Computed values

ZnO (P42/mnm) (at 1.5 GPa) was studied in GGA-PBEsol, where its cell length a equals 5.497 Å, its unit-cell edge length c equals 3.247 Å, its theoretical density equals 5.508 g cm⁻³, its mean NN distance equals 1.934 Å, its minimum first-shell distance around Zn equals 1.934 Å and its distance from Zn to its farthest first-shell neighbor equals 2.005 Å. As measured, ZnO (hexagonal (6mm), P63mc) at ambient pressure has a density of 5.68 g/cm³ (single crystal).
ordered Sn0.25Si0.75C (P-43m) (-1.6% uniaxial deformation along [111]) was studied in GFN1-xTB (tight binding), where its volume per atom equals 11.6 Å³ per atom.